First-principles data

r2SCAN+U predicts that GdTiSiO5 (Pbam, orthorhombic) has an atomic volume of 11 A^3/atom.